BaSrSn$_3$ in Cmcm by r2SCAN => wavelength (dip in reflectance) 570 nm, reflectance (dip in reflectance) 39 %
Ac$_2$Ag$_2$In in Cmmm by r2SCAN => wavelength (dip in reflectance) 400 nm, reflectance (dip in reflectance) 49 %
MoAlSi in Fdd2 by r2SCAN => wavelength (dip in reflectance) 390 nm, reflectance (dip in reflectance) 40 %
Nb2PtTe6 in C2/m by r2SCAN+rVV10 => wavelength (dip in reflectance) 520 nm, reflectance (dip in reflectance) 40 %